Relaxed structures from a DFT study of interstitial He at the 1/2⟨110⟩ edge dislocation in Rh (Fm-3m)

They can include metastable forms and reference structures, such as a clean host or a free molecule. Learned potentials proposed many of the starting structures, and made any amorphous part.

The defect in the perfect supercell (HeRh288), relaxed in PBEsol with the first 40 atoms held:
289
Lattice="21.3903 0 0 10.6951 19.6482 0 0 0 9.2623" pbc="T T T"
Rh 5.348 0 0
Rh 13.369 6.549 0
Rh 18.717 6.549 0
Rh 16.043 13.099 0
Rh 4.011 2.183 0.772
Rh 6.685 2.183 0.772
Rh 14.706 8.733 0.772
Rh 17.38 8.733 0.772
Rh 2.674 4.366 1.544
Rh 5.348 4.366 1.544
Rh 8.021 4.366 1.544
Rh 16.043 10.916 1.544
Rh 16.043 17.465 1.544
Rh 12.032 6.549 2.316
Rh 20.053 6.549 2.316
Rh 5.348 2.183 3.087
Rh 16.043 8.733 3.087
Rh 16.043 15.282 3.087
Rh 4.011 4.366 3.859
Rh 6.685 4.366 3.859
Rh 5.348 0 4.631
Rh 13.369 6.549 4.631
Rh 18.717 6.549 4.631
Rh 16.043 13.099 4.631
Rh 4.011 2.183 5.403
Rh 6.685 2.183 5.403
Rh 14.706 8.733 5.403
Rh 17.38 8.733 5.403
Rh 2.674 4.366 6.175
Rh 5.348 4.366 6.175
Rh 8.021 4.366 6.175
Rh 16.043 10.916 6.175
Rh 16.043 17.465 6.175
Rh 12.032 6.549 6.947
Rh 20.053 6.549 6.947
Rh 5.348 2.183 7.719
Rh 16.043 8.733 7.719
Rh 16.043 15.282 7.719
Rh 4.011 4.366 8.49
Rh 6.685 4.366 8.49
Rh 0.005 0.003 -0.001
Rh 2.676 0.001 0
Rh 8.02 0.001 0
Rh 13.363 0.008 0
Rh 18.723 0.008 0.002
Rh 5.348 6.548 0.001
Rh 8.022 6.548 0.001
Rh 10.695 6.548 0
Rh 21.39 6.548 0
Rh 24.064 6.548 0.001
Rh 10.709 13.093 0
Rh 13.374 13.097 0
Rh 18.712 13.097 0
Rh 26.736 13.087 -0.001
He 26.747 15.719 0.003
Rh 1.338 2.184 0.772
Rh 9.357 2.184 0.772
Rh 12.03 2.185 0.77
Rh 14.705 2.189 0.769
Rh 17.38 2.19 0.769
Rh 20.055 2.185 0.77
Rh 6.685 8.731 0.773
Rh 9.361 8.73 0.772
Rh 12.034 8.731 0.772
Rh 20.053 8.731 0.772
Rh 22.726 8.73 0.772
Rh 25.401 8.731 0.773
Rh 9.404 15.282 0.769
Rh 12.047 15.281 0.774
Rh 14.712 15.282 0.773
Rh 17.374 15.282 0.772
Rh 20.039 15.281 0.774
Rh 22.681 15.283 0.768
Rh 25.234 15.249 0.858
Rh 28.241 15.251 0.861
Rh 10.694 4.368 1.543
Rh 13.368 4.368 1.542
Rh 16.043 4.37 1.541
Rh 18.718 4.368 1.543
Rh 21.392 4.368 1.544
Rh 8.025 10.909 1.545
Rh 10.698 10.912 1.545
Rh 13.371 10.914 1.544
Rh 18.715 10.914 1.544
Rh 21.387 10.912 1.544
Rh 24.06 10.909 1.544
Rh 26.738 10.912 1.545
Rh 10.71 17.47 1.545
Rh 13.374 17.466 1.545
Rh 18.711 17.466 1.544
Rh 21.376 17.47 1.544
Rh 24.043 17.482 1.549
Rh 26.738 17.509 1.572
Rh 29.432 17.482 1.55
Rh 1.34 0.003 2.317
Rh 4.012 0.001 2.316
Rh 6.684 0.001 2.316
Rh 9.355 0.002 2.316
Rh 12.025 0.007 2.317
Rh 14.7 0.01 2.314
Rh 17.386 0.01 2.314
Rh 20.062 0.007 2.317
Rh 4.011 6.548 2.316
Rh 6.685 6.549 2.317
Rh 9.358 6.549 2.317
Rh 22.727 6.549 2.317
Rh 14.706 6.551 2.314
Rh 17.38 6.551 2.314
Rh 9.368 13.093 2.317
Rh 12.038 13.096 2.317
Rh 14.708 13.098 2.316
Rh 17.378 13.098 2.316
Rh 20.048 13.096 2.316
Rh 22.718 13.093 2.315
Rh 25.4 13.083 2.324
Rh 28.076 13.082 2.326
Rh 2.675 2.184 3.088
Rh 8.021 2.184 3.087
Rh 10.693 2.187 3.087
Rh 13.368 2.187 3.086
Rh 16.043 2.19 3.084
Rh 18.718 2.187 3.086
Rh 21.393 2.188 3.088
Rh 5.348 8.731 3.088
Rh 8.023 8.729 3.089
Rh 10.697 8.73 3.088
Rh 13.37 8.732 3.088
Rh 18.716 8.732 3.087
Rh 21.389 8.73 3.087
Rh 24.064 8.729 3.089
Rh 10.71 15.283 3.092
Rh 13.375 15.282 3.088
Rh 18.711 15.282 3.087
Rh 21.375 15.282 3.091
Rh 24.036 15.282 3.109
Rh 26.739 15.279 3.089
Rh 29.44 15.282 3.112
Rh 9.357 4.367 3.86
Rh 12.031 4.368 3.859
Rh 14.706 4.369 3.856
Rh 17.381 4.369 3.857
Rh 20.055 4.368 3.859
Rh 22.728 4.367 3.86
Rh 6.687 10.909 3.861
Rh 9.362 10.911 3.86
Rh 12.034 10.913 3.86
Rh 14.707 10.915 3.86
Rh 17.379 10.915 3.859
Rh 20.051 10.913 3.859
Rh 22.724 10.911 3.859
Rh 25.398 10.909 3.862
Rh 12.039 17.468 3.861
Rh 14.708 17.465 3.86
Rh 17.378 17.465 3.86
Rh 20.047 17.467 3.861
Rh 22.715 17.471 3.862
Rh 25.394 17.47 3.851
Rh 28.081 17.47 3.852
Rh 30.761 17.471 3.864
Rh 0.004 0.003 4.631
Rh 2.676 0.001 4.632
Rh 8.019 0.001 4.631
Rh 10.691 0.003 4.631
Rh 13.365 0.005 4.629
Rh 16.043 0.008 4.624
Rh 18.721 0.005 4.63
Rh 5.348 6.548 4.632
Rh 8.021 6.548 4.632
Rh 10.696 6.548 4.631
Rh 21.39 6.548 4.631
Rh 24.064 6.548 4.632
Rh 16.043 6.55 4.63
Rh 8.033 13.089 4.632
Rh 10.703 13.095 4.631
Rh 13.372 13.098 4.631
Rh 18.714 13.098 4.631
Rh 21.384 13.095 4.63
Rh 24.054 13.09 4.63
Rh 26.737 13.091 4.631
Rh 1.339 2.184 5.403
Rh 9.357 2.184 5.403
Rh 12.03 2.185 5.402
Rh 14.705 2.186 5.401
Rh 17.381 2.186 5.401
Rh 20.055 2.185 5.402
Rh 6.686 8.728 5.405
Rh 9.361 8.728 5.403
Rh 12.034 8.731 5.403
Rh 20.052 8.731 5.403
Rh 22.725 8.728 5.402
Rh 25.4 8.727 5.405
Rh 9.373 15.28 5.404
Rh 12.037 15.281 5.406
Rh 14.708 15.281 5.403
Rh 17.379 15.281 5.403
Rh 20.049 15.281 5.405
Rh 22.713 15.281 5.402
Rh 25.379 15.283 5.373
Rh 28.096 15.282 5.374
Rh 10.695 4.366 6.175
Rh 13.369 4.367 6.173
Rh 16.043 4.369 6.172
Rh 18.717 4.367 6.173
Rh 21.391 4.366 6.174
Rh 8.025 10.909 6.173
Rh 10.699 10.912 6.175
Rh 13.371 10.914 6.175
Rh 18.715 10.914 6.175
Rh 21.387 10.912 6.174
Rh 24.061 10.909 6.173
Rh 26.738 10.908 6.174
Rh 10.702 17.466 6.175
Rh 13.372 17.465 6.176
Rh 18.713 17.465 6.175
Rh 21.383 17.467 6.174
Rh 24.058 17.468 6.17
Rh 26.737 17.483 6.156
Rh 29.417 17.467 6.171
Rh 1.339 0.001 6.947
Rh 4.012 0 6.947
Rh 6.684 0.001 6.947
Rh 9.356 0.001 6.946
Rh 12.028 0.002 6.944
Rh 14.705 0.009 6.94
Rh 17.38 0.009 6.939
Rh 20.057 0.002 6.945
Rh 4.011 6.548 6.948
Rh 6.685 6.548 6.948
Rh 9.358 6.548 6.948
Rh 14.706 6.55 6.945
Rh 17.38 6.55 6.945
Rh 22.727 6.548 6.947
Rh 9.368 13.093 6.946
Rh 12.038 13.096 6.946
Rh 14.708 13.098 6.947
Rh 17.378 13.098 6.946
Rh 20.048 13.096 6.945
Rh 22.717 13.094 6.944
Rh 25.387 13.083 6.942
Rh 28.088 13.084 6.942
Rh 26.736 15.252 7.533
Rh 2.675 2.184 7.719
Rh 8.021 2.184 7.719
Rh 10.694 2.184 7.718
Rh 13.368 2.187 7.716
Rh 16.043 2.189 7.716
Rh 18.718 2.187 7.717
Rh 21.392 2.184 7.718
Rh 5.348 8.73 7.72
Rh 8.023 8.73 7.72
Rh 10.698 8.729 7.718
Rh 13.37 8.731 7.718
Rh 18.715 8.731 7.718
Rh 21.388 8.728 7.718
Rh 24.063 8.73 7.72
Rh 10.711 15.281 7.722
Rh 13.375 15.282 7.72
Rh 18.711 15.281 7.719
Rh 21.374 15.28 7.72
Rh 24.044 15.28 7.708
Rh 29.432 15.279 7.71
Rh 9.358 4.366 8.49
Rh 12.032 4.367 8.49
Rh 14.705 4.369 8.488
Rh 17.38 4.369 8.488
Rh 20.055 4.367 8.49
Rh 22.727 4.366 8.49
Rh 6.687 10.912 8.49
Rh 9.364 10.91 8.491
Rh 12.035 10.912 8.491
Rh 14.707 10.915 8.491
Rh 17.379 10.915 8.49
Rh 20.051 10.912 8.49
Rh 22.722 10.91 8.49
Rh 25.398 10.911 8.489
Rh 12.039 17.467 8.49
Rh 14.709 17.465 8.491
Rh 17.377 17.465 8.491
Rh 20.048 17.467 8.489
Rh 22.718 17.466 8.489
Rh 25.37 17.505 8.471
Rh 28.108 17.507 8.47
Rh 30.758 17.466 8.49
Rh 10.69 0.003 9.261
Rh 16.043 0.005 9.259
Rh 16.043 6.551 9.261
Rh 8.037 13.083 9.255
Rh 21.378 13.093 9.261
Rh 24.05 13.083 9.254

The defect in the perfect supercell (HeRh288), relaxed in PBEsol with the first 40 atoms held:
289
Lattice="21.3903 0 0 10.6951 19.6482 0 0 0 9.2623" pbc="T T T"
Rh 5.348 0 0
Rh 10.695 6.549 0
Rh 21.39 6.549 0
Rh 16.043 13.099 0
Rh 6.685 2.183 0.772
Rh 14.706 8.733 0.772
Rh 17.38 8.733 0.772
Rh 2.674 4.366 1.544
Rh 5.348 4.366 1.544
Rh 8.021 4.366 1.544
Rh 16.043 10.916 1.544
Rh 22.727 6.549 2.316
Rh 5.348 2.183 3.087
Rh 13.369 8.733 3.087
Rh 16.043 8.733 3.087
Rh 18.717 8.733 3.087
Rh 4.011 4.366 3.859
Rh 6.685 4.366 3.859
Rh 14.706 10.916 3.859
Rh 17.38 10.916 3.859
Rh 5.348 0 4.631
Rh 10.695 6.549 4.631
Rh 21.39 6.549 4.631
Rh 16.043 13.099 4.631
Rh 6.685 2.183 5.403
Rh 14.706 8.733 5.403
Rh 17.38 8.733 5.403
Rh 2.674 4.366 6.175
Rh 5.348 4.366 6.175
Rh 8.021 4.366 6.175
Rh 16.043 10.916 6.175
Rh 22.727 6.549 6.947
Rh 5.348 2.183 7.719
Rh 13.369 8.733 7.719
Rh 16.043 8.733 7.719
Rh 18.717 8.733 7.719
Rh 4.011 4.366 8.49
Rh 6.685 4.366 8.49
Rh 14.706 10.916 8.49
Rh 17.38 10.916 8.49
Rh 8.019 0 0.001
Rh 10.689 0.003 0.002
Rh 13.362 0.006 0.001
Rh 18.725 0.02 0.001
Rh 5.347 6.546 0.002
Rh 8.022 6.546 0.002
Rh 24.063 6.547 0.001
Rh 13.372 13.098 -0.001
Rh 18.715 13.099 0
Rh 21.387 13.097 0
He 27.284 16.588 0.322
Rh 1.339 2.185 0.77
Rh 4.011 2.183 0.771
Rh 9.357 2.184 0.773
Rh 12.028 2.188 0.772
Rh 14.701 2.193 0.772
Rh 17.381 2.195 0.77
Rh 20.057 2.19 0.769
Rh 6.685 8.725 0.774
Rh 9.361 8.728 0.772
Rh 12.033 8.732 0.772
Rh 20.054 8.733 0.772
Rh 22.726 8.731 0.773
Rh 25.399 8.728 0.773
Rh 28.154 15.112 0.814
Rh 9.381 15.278 0.767
Rh 12.04 15.279 0.77
Rh 14.709 15.282 0.771
Rh 17.378 15.281 0.771
Rh 20.05 15.281 0.773
Rh 22.715 15.282 0.772
Rh 25.355 15.251 0.783
Rh 10.693 4.368 1.544
Rh 13.366 4.37 1.543
Rh 16.042 4.373 1.541
Rh 18.718 4.372 1.541
Rh 21.392 4.369 1.543
Rh 8.026 10.901 1.547
Rh 10.699 10.912 1.545
Rh 13.371 10.915 1.544
Rh 18.716 10.915 1.544
Rh 21.39 10.915 1.545
Rh 24.062 10.91 1.546
Rh 26.736 10.901 1.547
Rh 10.703 17.465 1.536
Rh 13.371 17.465 1.541
Rh 16.041 17.465 1.544
Rh 18.71 17.465 1.544
Rh 21.376 17.466 1.547
Rh 24.032 17.471 1.549
Rh 29.423 17.469 1.544
Rh 26.65 17.567 1.675
Rh 1.338 0.001 2.313
Rh 4.01 0 2.315
Rh 6.682 0 2.316
Rh 9.353 0.001 2.317
Rh 12.019 0.008 2.319
Rh 14.682 0.033 2.327
Rh 17.387 0.022 2.313
Rh 20.057 0.004 2.311
Rh 4.01 6.548 2.317
Rh 6.684 6.547 2.318
Rh 9.358 6.549 2.317
Rh 12.032 6.551 2.315
Rh 14.705 6.552 2.314
Rh 17.38 6.553 2.313
Rh 20.054 6.551 2.314
Rh 9.365 13.091 2.318
Rh 12.036 13.097 2.316
Rh 14.707 13.099 2.315
Rh 17.38 13.099 2.315
Rh 20.052 13.098 2.316
Rh 22.724 13.096 2.318
Rh 25.4 13.092 2.319
Rh 28.076 13.062 2.337
Rh 2.674 2.183 3.087
Rh 8.02 2.183 3.088
Rh 10.692 2.187 3.089
Rh 13.362 2.194 3.091
Rh 16.041 2.198 3.088
Rh 18.718 2.193 3.085
Rh 21.392 2.185 3.085
Rh 5.347 8.728 3.091
Rh 8.022 8.728 3.091
Rh 10.697 8.731 3.088
Rh 21.39 8.732 3.088
Rh 24.063 8.73 3.089
Rh 10.703 15.28 3.087
Rh 13.372 15.281 3.086
Rh 16.044 15.282 3.087
Rh 18.714 15.282 3.088
Rh 21.385 15.281 3.089
Rh 24.059 15.281 3.092
Rh 26.735 15.272 3.1
Rh 29.421 15.278 3.102
Rh 9.357 4.366 3.86
Rh 12.028 4.373 3.86
Rh 14.704 4.372 3.858
Rh 17.38 4.376 3.854
Rh 20.056 4.371 3.858
Rh 22.728 4.367 3.858
Rh 6.687 10.904 3.865
Rh 9.361 10.91 3.861
Rh 12.034 10.914 3.86
Rh 20.053 10.915 3.86
Rh 22.727 10.914 3.861
Rh 25.399 10.911 3.862
Rh 12.035 17.466 3.855
Rh 14.706 17.465 3.858
Rh 17.378 17.465 3.859
Rh 20.049 17.466 3.86
Rh 22.714 17.468 3.866
Rh 25.374 17.47 3.884
Rh 28.083 17.465 3.863
Rh 30.755 17.465 3.852
Rh 0.003 0.002 4.627
Rh 2.675 0.001 4.629
Rh 8.018 0 4.632
Rh 10.688 0.003 4.634
Rh 13.357 0.01 4.637
Rh 16.04 0.012 4.625
Rh 18.722 0.011 4.622
Rh 5.347 6.546 4.633
Rh 8.021 6.547 4.633
Rh 24.064 6.548 4.632
Rh 13.369 6.551 4.63
Rh 16.043 6.553 4.629
Rh 18.717 6.553 4.629
Rh 8.027 13.089 4.637
Rh 10.699 13.097 4.632
Rh 13.371 13.098 4.63
Rh 18.716 13.098 4.631
Rh 21.389 13.097 4.631
Rh 24.061 13.095 4.633
Rh 26.738 13.089 4.636
Rh 1.338 2.184 5.401
Rh 4.011 2.183 5.402
Rh 9.356 2.184 5.404
Rh 12.029 2.188 5.404
Rh 14.703 2.19 5.402
Rh 17.382 2.195 5.395
Rh 20.056 2.188 5.4
Rh 6.684 8.724 5.409
Rh 9.36 8.728 5.404
Rh 12.034 8.732 5.402
Rh 20.053 8.733 5.403
Rh 22.726 8.73 5.403
Rh 25.399 8.728 5.405
Rh 9.367 15.278 5.4
Rh 12.037 15.28 5.402
Rh 14.707 15.282 5.402
Rh 17.379 15.282 5.402
Rh 20.051 15.281 5.404
Rh 22.72 15.279 5.404
Rh 25.393 15.282 5.402
Rh 28.079 15.28 5.405
Rh 29.431 17.469 6.144
Rh 10.694 4.367 6.176
Rh 13.367 4.37 6.174
Rh 16.042 4.371 6.172
Rh 18.717 4.372 6.171
Rh 21.392 4.368 6.173
Rh 8.023 10.908 6.176
Rh 10.698 10.911 6.175
Rh 13.371 10.915 6.174
Rh 18.716 10.915 6.175
Rh 21.389 10.914 6.175
Rh 24.063 10.912 6.176
Rh 26.737 10.907 6.176
Rh 10.705 17.466 6.166
Rh 13.372 17.465 6.173
Rh 16.043 17.465 6.174
Rh 18.714 17.465 6.176
Rh 21.384 17.466 6.177
Rh 24.053 17.468 6.175
Rh 26.728 17.471 6.16
Rh 1.339 0.002 6.943
Rh 4.011 0 6.946
Rh 6.684 0 6.947
Rh 9.355 0.001 6.948
Rh 12.026 0.003 6.949
Rh 14.703 0.008 6.945
Rh 17.38 0.035 6.923
Rh 20.06 0.006 6.941
Rh 4.01 6.547 6.948
Rh 6.684 6.546 6.949
Rh 9.358 6.547 6.947
Rh 12.033 6.548 6.946
Rh 14.706 6.551 6.945
Rh 17.38 6.552 6.945
Rh 20.054 6.55 6.945
Rh 9.366 13.091 6.945
Rh 12.036 13.097 6.945
Rh 14.707 13.099 6.946
Rh 17.38 13.099 6.946
Rh 20.052 13.098 6.947
Rh 22.722 13.096 6.946
Rh 25.396 13.09 6.946
Rh 28.078 13.091 6.949
Rh 2.675 2.184 7.717
Rh 8.02 2.183 7.719
Rh 10.693 2.184 7.719
Rh 13.365 2.189 7.718
Rh 16.042 2.194 7.714
Rh 18.72 2.195 7.714
Rh 21.393 2.186 7.716
Rh 5.346 8.727 7.721
Rh 8.023 8.727 7.72
Rh 10.699 8.726 7.717
Rh 21.389 8.731 7.718
Rh 24.061 8.728 7.719
Rh 10.706 15.279 7.717
Rh 13.374 15.281 7.716
Rh 16.044 15.282 7.718
Rh 18.714 15.282 7.719
Rh 21.384 15.28 7.719
Rh 24.058 15.281 7.72
Rh 26.725 15.251 7.68
Rh 29.428 15.272 7.708
Rh 28.154 17.565 8.352
Rh 9.358 4.366 8.491
Rh 12.031 4.368 8.49
Rh 14.705 4.369 8.489
Rh 17.38 4.372 8.488
Rh 20.055 4.369 8.488
Rh 22.728 4.367 8.489
Rh 6.686 10.901 8.49
Rh 9.365 10.904 8.49
Rh 12.035 10.912 8.49
Rh 20.053 10.915 8.49
Rh 22.726 10.914 8.492
Rh 25.397 10.905 8.49
Rh 12.04 17.466 8.485
Rh 14.709 17.465 8.489
Rh 17.378 17.465 8.49
Rh 20.049 17.465 8.491
Rh 22.712 17.466 8.497
Rh 25.356 17.485 8.469
Rh 30.77 17.463 8.486
Rh 0.006 0.004 9.259
Rh 2.676 0.001 9.26
Rh 16.039 0.023 9.258
Rh 13.369 6.551 9.261
Rh 16.042 6.552 9.26
Rh 18.717 6.552 9.26
Rh 8.042 13.062 9.254
Rh 10.706 13.091 9.261
Rh 24.059 13.089 9.261
Rh 26.73 13.071 9.259

The defect in the perfect supercell (HeRh288), relaxed in PBEsol with the first 48 atoms held:
289
Lattice="21.3903 0 0 10.6951 19.6482 0 0 0 9.2623" pbc="T T T"
Rh 5.348 0 0
Rh 13.369 6.549 0
Rh 16.043 6.549 0
Rh 18.717 6.549 0
Rh 16.043 13.099 0
Rh 4.011 2.183 0.772
Rh 6.685 2.183 0.772
Rh 14.706 8.733 0.772
Rh 17.38 8.733 0.772
Rh 10.695 4.366 1.544
Rh 21.39 4.366 1.544
Rh 16.043 10.916 1.544
Rh 16.043 17.465 1.544
Rh 4.011 0 2.316
Rh 6.685 0 2.316
Rh 14.706 6.549 2.316
Rh 17.38 6.549 2.316
Rh 2.674 2.183 3.087
Rh 5.348 2.183 3.087
Rh 8.021 2.183 3.087
Rh 16.043 8.733 3.087
Rh 16.043 15.282 3.087
Rh 9.358 4.366 3.859
Rh 22.727 4.366 3.859
Rh 5.348 0 4.631
Rh 13.369 6.549 4.631
Rh 16.043 6.549 4.631
Rh 18.717 6.549 4.631
Rh 16.043 13.099 4.631
Rh 4.011 2.183 5.403
Rh 6.685 2.183 5.403
Rh 14.706 8.733 5.403
Rh 17.38 8.733 5.403
Rh 10.695 4.366 6.175
Rh 21.39 4.366 6.175
Rh 16.043 10.916 6.175
Rh 16.043 17.465 6.175
Rh 4.011 0 6.947
Rh 6.685 0 6.947
Rh 14.706 6.549 6.947
Rh 17.38 6.549 6.947
Rh 2.674 2.183 7.719
Rh 5.348 2.183 7.719
Rh 8.021 2.183 7.719
Rh 16.043 8.733 7.719
Rh 16.043 15.282 7.719
Rh 9.358 4.366 8.49
Rh 22.727 4.366 8.49
Rh 0.003 0.003 -0.001
Rh 2.676 0.001 0
Rh 8.02 0.001 0
Rh 10.692 0.003 -0.001
Rh 18.721 0.011 -0.001
Rh 5.348 6.542 0
Rh 8.024 6.545 0
Rh 10.697 6.547 -0.001
Rh 21.389 6.547 -0.001
Rh 24.062 6.545 -0.001
Rh 10.708 13.097 -0.001
Rh 13.374 13.098 -0.001
Rh 18.713 13.098 0
Rh 21.38 13.097 -0.001
Rh 1.338 2.184 0.772
Rh 9.357 2.184 0.772
Rh 12.03 2.186 0.772
Rh 14.705 2.188 0.771
Rh 17.38 2.188 0.771
Rh 20.056 2.186 0.772
Rh 6.688 8.719 0.772
Rh 9.362 8.728 0.771
Rh 12.034 8.731 0.771
Rh 20.052 8.731 0.771
Rh 22.724 8.728 0.772
Rh 25.398 8.718 0.771
Rh 9.4 15.283 0.774
Rh 12.046 15.284 0.772
Rh 14.712 15.282 0.772
Rh 17.374 15.282 0.772
Rh 20.04 15.284 0.773
Rh 22.684 15.285 0.775
Rh 25.238 15.384 0.776
Rh 28.237 15.377 0.774
He 26.724 14.411 0.919
Rh 2.674 4.365 1.544
Rh 5.348 4.364 1.545
Rh 8.022 4.365 1.544
Rh 13.368 4.368 1.543
Rh 16.043 4.368 1.543
Rh 18.717 4.368 1.543
Rh 8.026 10.909 1.542
Rh 10.7 10.912 1.542
Rh 13.371 10.915 1.543
Rh 18.715 10.915 1.543
Rh 21.386 10.913 1.543
Rh 24.06 10.909 1.541
Rh 10.708 17.471 1.546
Rh 13.373 17.466 1.544
Rh 18.712 17.466 1.545
Rh 21.377 17.472 1.547
Rh 26.738 17.485 1.547
Rh 26.738 10.888 1.551
Rh 24.039 17.498 1.556
Rh 29.434 17.496 1.556
Rh 1.339 0.003 2.317
Rh 9.356 0.003 2.317
Rh 12.025 0.01 2.317
Rh 14.703 0.009 2.317
Rh 17.383 0.009 2.318
Rh 20.061 0.008 2.317
Rh 4.011 6.545 2.317
Rh 6.685 6.545 2.317
Rh 9.36 6.548 2.315
Rh 12.032 6.549 2.315
Rh 20.053 6.55 2.315
Rh 22.726 6.548 2.316
Rh 9.368 13.098 2.313
Rh 12.038 13.097 2.316
Rh 14.708 13.098 2.315
Rh 17.378 13.098 2.315
Rh 20.048 13.097 2.316
Rh 22.719 13.098 2.313
Rh 25.369 13.066 2.346
Rh 28.106 13.069 2.344
Rh 10.692 2.189 3.089
Rh 13.367 2.187 3.087
Rh 16.043 2.185 3.087
Rh 18.719 2.186 3.088
Rh 21.394 2.189 3.089
Rh 5.348 8.722 3.09
Rh 8.025 8.727 3.087
Rh 10.697 8.731 3.087
Rh 13.37 8.732 3.087
Rh 18.716 8.732 3.087
Rh 21.389 8.731 3.087
Rh 24.062 8.727 3.087
Rh 10.71 15.284 3.09
Rh 13.374 15.282 3.088
Rh 18.712 15.282 3.088
Rh 21.376 15.283 3.091
Rh 24.044 15.287 3.106
Rh 26.738 15.302 3.137
Rh 29.431 15.285 3.106
Rh 4.011 4.364 3.86
Rh 6.684 4.364 3.861
Rh 12.032 4.368 3.859
Rh 14.706 4.368 3.858
Rh 17.38 4.368 3.858
Rh 20.053 4.368 3.859
Rh 6.685 10.905 3.86
Rh 9.363 10.913 3.858
Rh 12.035 10.914 3.858
Rh 14.707 10.915 3.859
Rh 17.38 10.915 3.859
Rh 20.052 10.914 3.859
Rh 22.724 10.913 3.858
Rh 25.401 10.905 3.861
Rh 12.038 17.468 3.862
Rh 14.707 17.465 3.86
Rh 17.378 17.465 3.86
Rh 20.048 17.468 3.862
Rh 22.717 17.472 3.865
Rh 25.397 17.47 3.861
Rh 28.079 17.471 3.861
Rh 30.759 17.471 3.865
Rh 0.003 0.004 4.632
Rh 2.676 0.001 4.632
Rh 8.02 0.001 4.632
Rh 10.692 0.004 4.632
Rh 13.367 0.005 4.632
Rh 16.043 0.004 4.633
Rh 18.719 0.005 4.633
Rh 5.348 6.543 4.633
Rh 8.023 6.546 4.631
Rh 10.697 6.548 4.63
Rh 21.389 6.548 4.631
Rh 24.063 6.546 4.631
Rh 8.03 13.097 4.634
Rh 10.702 13.097 4.631
Rh 13.372 13.098 4.63
Rh 18.715 13.099 4.631
Rh 21.385 13.097 4.631
Rh 24.057 13.097 4.634
Rh 26.739 13.096 4.629
Rh 1.338 2.183 5.404
Rh 9.357 2.184 5.404
Rh 12.03 2.186 5.403
Rh 14.706 2.188 5.401
Rh 17.38 2.188 5.401
Rh 20.055 2.186 5.403
Rh 6.686 8.727 5.402
Rh 9.361 8.728 5.402
Rh 12.034 8.731 5.402
Rh 20.052 8.731 5.402
Rh 22.725 8.728 5.401
Rh 25.4 8.727 5.402
Rh 9.37 15.284 5.406
Rh 12.037 15.282 5.403
Rh 14.707 15.282 5.403
Rh 17.379 15.282 5.403
Rh 20.049 15.282 5.404
Rh 22.716 15.285 5.406
Rh 25.393 15.281 5.408
Rh 28.083 15.281 5.409
Rh 2.674 4.364 6.175
Rh 5.348 4.363 6.176
Rh 8.021 4.364 6.175
Rh 13.369 4.367 6.174
Rh 16.043 4.368 6.174
Rh 18.716 4.367 6.174
Rh 8.029 10.906 6.169
Rh 10.7 10.913 6.173
Rh 13.371 10.915 6.174
Rh 18.715 10.915 6.175
Rh 21.386 10.913 6.173
Rh 24.058 10.907 6.17
Rh 26.738 10.908 6.172
Rh 10.699 17.468 6.176
Rh 13.372 17.466 6.176
Rh 18.713 17.466 6.176
Rh 21.386 17.467 6.176
Rh 24.058 17.471 6.174
Rh 26.738 17.471 6.175
Rh 29.416 17.47 6.174
Rh 1.339 0.001 6.947
Rh 9.357 0.001 6.947
Rh 12.03 0.003 6.946
Rh 14.704 0.006 6.945
Rh 17.382 0.006 6.945
Rh 20.056 0.003 6.946
Rh 4.009 6.543 6.947
Rh 6.687 6.543 6.947
Rh 9.362 6.543 6.945
Rh 12.034 6.548 6.946
Rh 20.052 6.548 6.946
Rh 22.723 6.543 6.944
Rh 9.367 13.096 6.942
Rh 12.037 13.097 6.946
Rh 14.707 13.098 6.947
Rh 17.378 13.098 6.946
Rh 20.049 13.097 6.946
Rh 22.719 13.096 6.943
Rh 25.389 13.095 6.936
Rh 28.089 13.094 6.934
Rh 10.694 2.184 7.719
Rh 13.368 2.186 7.717
Rh 16.043 2.186 7.717
Rh 18.717 2.186 7.717
Rh 21.391 2.184 7.718
Rh 5.348 8.716 7.715
Rh 8.027 8.721 7.715
Rh 10.698 8.729 7.718
Rh 13.37 8.732 7.718
Rh 18.716 8.732 7.718
Rh 21.388 8.729 7.717
Rh 24.06 8.721 7.715
Rh 10.708 15.283 7.718
Rh 13.374 15.282 7.719
Rh 18.712 15.282 7.719
Rh 21.378 15.283 7.718
Rh 24.05 15.28 7.704
Rh 26.738 15.286 7.711
Rh 29.426 15.28 7.705
Rh 4.01 4.363 8.491
Rh 6.685 4.364 8.491
Rh 12.032 4.366 8.489
Rh 14.706 4.367 8.489
Rh 17.38 4.367 8.489
Rh 20.053 4.366 8.49
Rh 6.703 10.879 8.479
Rh 9.366 10.908 8.487
Rh 12.034 10.914 8.489
Rh 14.707 10.915 8.49
Rh 17.379 10.915 8.49
Rh 20.052 10.915 8.489
Rh 22.721 10.909 8.487
Rh 25.383 10.879 8.48
Rh 12.037 17.467 8.49
Rh 14.707 17.466 8.491
Rh 17.378 17.465 8.491
Rh 20.049 17.467 8.491
Rh 22.719 17.47 8.489
Rh 25.4 17.485 8.482
Rh 28.075 17.483 8.483
Rh 30.756 17.47 8.489
Rh 26.743 12.931 9.174
Rh 13.365 0.011 9.261
Rh 16.043 0.009 9.261
Rh 8.042 13.089 9.256
Rh 24.047 13.091 9.257
